Computed values

hexagonal GaN, defect pair of a manganese dopant on a gallium site and a germanium dopant on a gallium site (MnGa–GeGa), charge +1, spin 2, about C1 symmetry, nucleus: Mn with 4 N at 1.92 to 2.08 Å, part of the defect and with the most spin by HSE06 (remark: transition-metal guests' couplings missed their lab check; the orbital term is left out, and may be large) -> principal value of A(⁵⁵Mn) with the smallest absolute value -48.0 MHz, ⁵⁵Mn A-tensor principal component (middle by magnitude) -85.9 MHz, ⁵⁵Mn hyperfine matrix eigenvalue with the largest absolute value -146 MHz, contact hyperfine coupling of manganese-55 arising from core spin polarization -237 MHz
orthorhombic TiSi2 (space group Cmcm, No. 63), vacancy-mediated migration of rhenium, Ti-site substitution plus Ti vacancy, a < c < b cell convention by RPBE on r2SCAN geometries (remark: not checked against measurements; an upper bound; activation energies built on it missed their lab check) -> activation energy for migration in the [001] direction 4.43 eV, upper-bound migration barrier for diffusion in the (010) plane 5.02 eV, upper limit on the migration energy for diffusion in all three dimensions 6.29 eV, highest saddle-point energy for solute jumps, relative to the most stable solute–vacancy pair 3.77 eV
SiO2(101) (α-cristobalite) with a surface Cl density of 4.9 nm⁻², recoil ejection of Si from the surface, single trajectory, Si bonded to 4 O atoms of the slab and 3.37 Å lower than the highest atom, given 28.59 eV of kinetic energy along the outward normal, 1.63 nm² supercell, T = 0 K by r2SCAN molecular dynamics -> SiCl2 exit angle relative to the normal as it clears the surface 22 °, tangential translational energy of the SiCl2 fragment as it breaks free of the surface 0.54 eV, rotation-vibration kinetic energy of the SiCl2 fragment as it breaks free of the surface 2.06 eV, E_kin of the slab at the instant the ejected SiCl2 clears the surface 2.78 eV, Δr_max of the slab atoms as the ejected SiCl2 comes clear 2.45 angstrom
reaction Co(tmeda)Cl2* → Co(CH3N(CH2)CH2CH2N(CH3)CH3)Cl2* + H* on Si-terminated CoSi2(111) precovered with 8.1 Cl per nm², 1.49 nm² cell, tmeda: tetramethylethylenediamine by r2SCAN+rVV10//rev-vdW-DF2 (remark: the same calculation in rev-vdW-DF2 missed its lab check on clean surfaces' barriers; the surface itself rearranges; the barrier may be far too high, as the path may not begin at the reactant's lowest pose) -> ETS − EIS, with the adsorbed reactant as initial state 2.84 eV
hexagonal CdS (space group P63mc, No. 186), hexagonal wurtzite, tensile loading parallel to [10-10], cell otherwise free to deform by r2SCAN -> Young's modulus E in the linear elastic regime 48 GPa
an N vacancy with added 2 H near the interface of Si3N4 on the polar faces of Al0.25Ga0.75N, 1.2 Å into the amorphous Si3N4 from interface 1, the metal face, (0001), of Al0.25Ga0.75N against Si3N4 by HSE06 (remark: one site in one model; a metastable level; this method missed its lab check) -> Et − Ev (0/-1), Al0.25Ga0.75N 3.03 eV
hexagonal Re (space group P63/mmc, No. 194), freestanding 1.12-nm-thick (0001)-oriented thin film, number of atomic layers: 5, T: 300 K, transport axis: [11-20] by r2SCAN (remark: not checked against measurements) -> ballistic-limit G/W (chemical potential shift Δμ = -0.2 eV) 16.6 G₀/nm, ballistic-limit G/W (chemical potential shift Δμ = -0.1 eV) 17.6 G₀/nm, ballistic-limit G/W (chemical potential shift Δμ = +0.1 eV) 18.2 G₀/nm, ballistic-limit G/W (chemical potential shift Δμ = +0.2 eV) 18.2 G₀/nm
bare RuAl(110), ordered monolayer of the thiol C4H10S (R-SH → RS* + ½ H2, R = butyl), 3.19 molecules per nm², 2 per cell by optB88-vdW on rev-vdW-DF2 geometries (remark: this kind of calculation missed its lab check; r2SCAN+rVV10's magnetism here may be an artefact; such changes were mostly too negative; noisy by about 0.05 eV) -> ΔΦ -1.13 eV
wurtzite-type AlN with magnesium substituted on 8.33% and hafnium on 8.33% of the cation sites, biaxially strained (-2%) (0001) film, single Al40Mg4Hf4N48 SQS, coherent polarization reversal through the layered hexagonal phase by r2SCAN (remark: the same calculation in r2SCAN+rVV10 missed its lab check; real films switch at far lower fields) -> homogeneous-switching coercive field from the path's steepest slope, forward 38.7 MV/cm, Ec (intrinsic, max. path slope, backward) 38.0 MV/cm
amorphous InZnO_x (In/Zn = 1/2), H atom (of a hydroxyl; nearest O at 1.028 and 1.52 Å; its O has Zn at 1.95 Å (which has 4 O), Zn at 1.97 Å (4 O), Zn at 2.03 Å (4 O)) at interstitial H (charge +1; as a hydroxyl; nearest metals Zn at 2.3 Å, Zn at 2.4 Å, Zn at 2.6 Å, Zn at 2.6 Å and Zn at 2.6 Å) by r2SCAN (remark: such values missed their lab check, which had only other elements; a learned potential made the glass) -> ²H quadrupole coupling constant C_Q 0.136 MHz, electric-field-gradient (EFG) asymmetry η 0.07
α-Al2O3 (space group R-3c), C on Al's site next to La on Al's site, charge +1, atom: C with 3 O at 1.29 to 1.30 Å and 1 La at 3.26 Å, part of the defect by r2SCAN -> ground-state partial charge on carbon from Bader analysis 2.32 e
C on O's site with added F near the interface of amorphous HfO2 on amorphous InGaZnO4, 0.9 Å into the amorphous InGaZnO4 from interface 1 by HSE06 (remark: one site in one model; one charge is only metastable; the glass itself may hold the carrier; includes a wider rearrangement of the stack; an unsure charge correction; this method missed its lab check) -> trap energy ET − EV for the +5/+3 transition, with respect to the a-InGaZnO4 valence band 3.19 eV, trap energy ET − EV for the +3/+1 transition, with respect to the a-InGaZnO4 valence band 3.54 eV